## AlCu2InO4 (C2/m), biaxially strained by -0.5% in the (010) plane
PBE+U+D3 results
electron band mass: 0.47 mₑ

## NaNbO2S (P4/mmm), at 5 GPa
SCAN results
remark: doubtful
electron band mass: 0.27 mₑ